O* on the Tc monolayer of Tc/Co/Ru(0001)
functional: the mean of r2SCAN and BEEF-vdW
adsorption energy of oxygen at a coverage of 1/4 ML: -3.76 eV
E_ads(O) from 1/4 to 1/2 ML: -3.44 eV
E_ads(O) from 1/2 to 1 ML: -3.01 eV
work function change at 1/4 ML: 0.15 eV
out-of-plane O vibration frequency at 1/4 monolayer: 509 cm-1
energy change on swapping the surface and subsurface layers under oxygen: 0.12 eV/atom